Task: estimate the r2SCAN with HSE06 band edges result for the Ni(Mg) defect in MgZnO2 [Pmc21] (ordered alloy, under the most favorable growth conditions for the defect, Δμ_Ni = 0 eV and Δμ_Mg = -3.41 eV relative to the elemental phases) (remark: the host itself is unstable; the chemical potentials are unsure; not checked against measurements).
Answer: formation energy with Fermi level at valence band top (charge +1) -1.20 eV, formation energy with Fermi level at valence band top (charge 0) 0.70 eV, formation energy with Fermi level at valence band top (charge -1) 5.23 eV and formation energy with Fermi level in mid gap 0.70 eV

Q: What does r2SCAN+rVV10 with HSE06 band edges give for the Ag(Mg) defect in Mg3CdTe4 [P-43m] (ordered alloy, under the most favorable growth conditions for the defect, Δμ_Ag = -0.08 eV and Δμ_Mg = -1.96 eV relative to the elemental phases) (remark: not checked against measurements)?
A: The formation energy with Fermi level at valence band top (charge +1) is 0.73 eV, the formation energy with Fermi level at valence band top (charge -1) is 1.78 eV and the formation energy with Fermi level in mid gap is 0.40 eV.

Task: estimate the r2SCAN+rVV10 with HSE06 band edges result for Ge on Ga's site in GaAlSb2 [P-4m2] (an ordered alloy, in the growth that favours it most, with chemical potentials relative to the elements of 0 eV for Ge and -0.41 eV for Ga) (remark: not checked against measurements).
Answer: formation energy with Fermi level at valence band top (charge +1) -0.01 eV, formation energy with Fermi level at valence band top (charge -1) 2.30 eV and formation energy with Fermi level in mid gap 0.53 eV

Task: estimate the r2SCAN with HSE06 band edges result for the P(Ga) defect in luzonite-type Ga3AlAs4 (ordered alloy, under the most favorable growth conditions for the defect, Δμ_P = -0.24 eV and Δμ_Ga = -0.9 eV relative to the elemental phases) (remark: not checked against measurements).
Answer: formation energy with Fermi level at valence band top (charge +2) 0.61 eV, formation energy with Fermi level at valence band top (charge +1) 1.24 eV, formation energy with Fermi level at valence band top (charge 0) 2.23 eV, formation energy with Fermi level at valence band top (charge -1) 3.80 eV and formation energy with Fermi level in mid gap 2.07 eV

Task: estimate the r2SCAN+rVV10 with HSE06 band edges result for interstitial Ag in As2Se3 [C2/m] (in the growth that favours it most, with chemical potentials relative to the elements of -0.16 eV for Ag) (remark: a lower state may be missing; not checked against measurements).
Answer: formation energy with Fermi level at valence band top (charge +1) 0.06 eV, formation energy with Fermi level at valence band top (charge -1) 1.72 eV, formation energy with Fermi level at valence band top (charge -2) 3.27 eV, formation energy with Fermi level at valence band top (charge -3) 3.84 eV and formation energy with Fermi level in mid gap 0.59 eV

Task: estimate the r2SCAN with HSE06 band edges result for the Pt(Si) defect in silicon carbodiimide nitride (Si2CN4) [Aea2] (μ_Pt − μ_Pt(elemental) = 0 eV, μ_Si − μ_Si(elemental) = -2.98 eV) (remark: not converged with the cell's size; the host itself is unstable; the chemical potentials are unsure; not checked against measurements).
Answer: formation energy with Fermi level at valence band top (charge +2) 3.95 eV

Q: What does r2SCAN with HSE06 band edges give for the Mo(In) defect in InAlP2 [P-4m2] (best-case growth conditions for incorporation, μ_Mo = -1.16 eV and μ_In = -0.5 eV with the elemental standard states as zero) (remark: not checked against measurements)?
A: The formation energy with Fermi level at valence band top (charge +3) is 2.26 eV, the formation energy with Fermi level at valence band top (charge +2) is 1.65 eV, the formation energy with Fermi level at valence band top (charge +1) is 1.63 eV, the formation energy with Fermi level at valence band top (charge 0) is 2.88 eV, the formation energy with Fermi level at valence band top (charge -1) is 4.74 eV and the formation energy with Fermi level at valence band top (charge -2) is 7.33 eV.

Q: What does r2SCAN with HSE06 band edges give for the Cd(Sc) defect in ScAl7N8 [Cm] (ordered alloy, under the most favorable growth conditions for the defect, Δμ_Cd = 0 eV and Δμ_Sc = -3.33 eV relative to the elemental phases) (remark: the host itself is unstable; the chemical potentials are unsure; not checked against measurements)?
A: The formation energy with Fermi level at valence band top (charge -1) is 4.46 eV and the formation energy with Fermi level in mid gap is 1.79 eV.

Q: What does HSE06 hybrid DFT give for the Nb(Si) defect in β-trisilicon tetranitride (using elemental reference phases for the atomic chemical potentials) (remark: a hybrid suits this metal reservoir poorly; not checked against measurements)?
A: The formation energy with Fermi level at valence band top (charge -3) is 16.93 eV and the formation energy with Fermi level at valence band top (charge -4) is 22.31 eV.

Q: What does HSE06 hybrid DFT give for the Ru(i) defect in normal spinel magnesium aluminium oxide (using elemental reference phases for the atomic chemical potentials) (remark: a lower state may be missing; an unsure finite-size correction; a hybrid suits this metal reservoir poorly; not checked against measurements)?
A: The formation energy with Fermi level at valence band top (charge +5) is -4.63 eV.

Task: estimate the r2SCAN with HSE06 band edges result for the Co(Zn) defect in zinc-blende ZnS (best-case growth conditions for incorporation, μ_Co = -0.32 eV and μ_Zn = -1.23 eV with the elemental standard states as zero) (remark: the defect may not keep this charge in a larger cell; not checked against measurements).
Answer: formation energy with Fermi level at valence band top (charge +1) 0.24 eV

Task: estimate the HSE06 hybrid DFT result for the Be(Al) defect in InAl7N8 [Cm] (ordered alloy, Wyckoff position 4b coordinated by 4 N atoms at 1.89 Å on average, using elemental reservoirs) (remark: not checked against measurements).
Answer: formation energy with Fermi level at valence band top (charge +1) 3.31 eV